DFT results

Calculations on Ag3Mn3VTe8 (R-3m, rhombohedral) with PBEsol+SOC yield a density of states N(E) averaged over approximately EF ± 0.4 eV of 0.552 states/eV per atom, a largest local magnetic moment (spin contribution) of 3.625 Bohr magnetons and a largest orbital moment magnitude on any atom of 0.066 Bohr magnetons.
With r2SCAN meta-GGA, we obtain for Hf5TiC2N4 (C2/m, monoclinic) (+1.5% equibiaxial strain in (001)) a density of states N(E) averaged over approximately EF ± 0.4 eV of 0.278 states/eV per atom and a mean in-plane stress σ∥ (positive = tensile) of 8.661 GPa.